First-principles data

r2SCAN run on excess Ge atom dissolved in fluorosilicate glass (SiOF) at 7% F, in the +1 charge state, mean over the most stable site of each cell (remark: the glass is a bond-switching model) finished: Q_B(Ge) = 0.81 e, total spin moment M_tot = 1 μB